Computed values

## NiO$_2$F (C222$_1$, no. 20)
DFT-PBEsol results
incompressibility: 100 GPa